| crystal | system | method | remark | mean adsorption energy per F atom (F taken from gaseous HF minus ½ H2, negative if exothermic) [eV] |
|---|---|---|---|---|
| layer of atomic F on the Si/Ti-terminated C54-TiSi2(131) surface | axes a < b < c, 5.4 F atoms/nm² | RPBE on rescaled rev-vdW-DF2 geometries | the same calculation in rev-vdW-DF2 missed its lab check on pure metals | -1.29 |